Q: What does optB88-vdW give for Sn-site In in tetragonal RuSn2 in No. 140 (1 in 16) (remark: doubtful: it includes the strain energy of another functional's geometry)?
A: The substitution energy E_sub is -0.11 eV.

Q: What does PBEsol+DMFT give for a (010)-oriented surface of orthorhombic RuRhPtAl3 in No. 38 (4.2 Å film)?
A: The largest persistent d-electron local moment in the paramagnet is 0.189 μ_B, the maximum instantaneous local moment of a d shell is 1.433 μ_B and the quasi-particle mass in units of the bare band mass is 1.162.